Simulation summary

Crystal, Space group, System, observed, Functional, Remark, Result
In₅AlN₆, "P3m1, no. 156", -, -, LDA, -, atomic volume 14.5 Å³/atom
ordered Ga₀.₅Al₀.₅P, "P3m1, no. 156", -, -, GGA-PBE, without LO-TO splitting, ω_max(Γ) 428 cm-1
TiMoTe₄, "P2₁/m, no. 11", -1.5% isotropic strain within the (001) plane, -, LDA, -, N(E) within ~0.4 eV of E_F 0.463 states/eV per atom; energy relative to the unstrained structure 5.030 meV per atom; ⟨σ_∥⟩ (tension positive) -2.065 GPa
ordered PbS₀.₂Se₀.₄Te₀.₄, "Imm2, no. 44", -, -, revPBE, -, hole effective mass m_h* harmonically averaged over directions 0.142 m₀
HfZr₂S₆, "P3̄m1, no. 164", -, -, MACE-MPA-0 (machine-learned potential), -, B_0 84 GPa
Li₂LaBiS₄, "C2/m, no. 12", -, -, vdW-DF, -, atomic volume 23.7 Å³/atom
Mo₂CoNiP₂, "P6̄2m, no. 189", -, -, GGA-PBEsol, -, N(E) within ~0.4 eV of E_F 0.636 states/eV per atom
ordered Ti₂In₀.₅Al₀.₅N, "P6̄m2, no. 187", -1.2% isotropic strain within the (112̄0) plane, -, GGA-PBEsol, -, lattice parameter a 2.988 Å; lattice parameter c 13.56 Å; density 5.667 g/cm³; nearest-neighbor distance averaged over all atoms 2.253 Å; minimum distance from Al to its nearest neighbors 2.789 Å; largest Al–ligand distance in the first coordination shell 3.032 Å
Hf3TiSe8, C2/m, -, -, r2SCAN+D3(BJ), -, lattice parameter a 25.41 Å; unit-cell parameter b 3.701 Å; lattice parameter c 6.405 Å; density 6.921 g/cm³; nearest-neighbor distance averaged over all atoms 2.623 Å; angle between the a and c axes of the conventional cell 104.6 deg
HfS3, -, "sheet, on the lattice of TiS3", -, LDA, -, CBM depth below vacuum 5.32 eV
Ru₃Ir₂Co, "P3̄m1, no. 164", -1.5% strain applied along the [0001] axis, -, PW91, -, computed electronic band gap 0.00 eV
matlockite (PbFCl), "P4/nmm, no. 129", -, "a = 4.106, c = 7.23 Å (matlockite, 299 K, X-ray diffraction), density = 7.12 g/cm³ (matlockite, measured specific gravity)", GGA-PBE, -, lattice parameter a 4.141 Å; lattice parameter c 7.375 Å; density 6.873 g/cm³; nearest-neighbor distance averaged over all atoms 2.749 Å